Q: What does PBE0-D3(BJ)//ωB97X-D3(BJ) give for the gas-phase dissociative electron attachment e⁻ + InMe2(vinyl) → InMe(vinyl) + CH3⁻ (remark: not checked against measurements)?
A: The thermochemical threshold energy at 0 K is 2.70 eV.

Task: estimate the scalar-relativistic ωB97M-V result for an isolated pair of neutral S and Zn atoms (lowest electronic state found, classical scattering by the repulsive part of the potential, by centre-of-mass energy) (remark: not checked against measurements).
Answer: momentum-transfer cross section (at 100 eV) 3.05 Å², momentum-transfer cross section (at 300 eV) 1.82 Å², momentum-transfer cross section (at 1000 eV) 0.959 Å² and momentum-transfer cross section (at 3000 eV) 0.453 Å²